amorphous InGaZnO$_4$ generated with a cooling rate of 3 K/ps, Zn atom (bonded to 5 O; to 4 O without the defect; 3.73 Å from the defect) at interstitial H (charge -1; as a hydroxyl; nearest metals Ga at 2.4 Å, Zn at 2.5 Å, Zn at 2.6 Å, In at 2.7 Å and In at 2.8 Å) | LAK on r²SCAN geometries (remark: such values missed their lab check; a learned potential made the glass; metals trap two of the electrons, and in HSE06 such forms are almost never as stable as charge +1; includes a lasting rearrangement of the glass; the sign means little, as η is near 1) | ⁶⁷Zn NQCC (C_Q) -10.0 MHz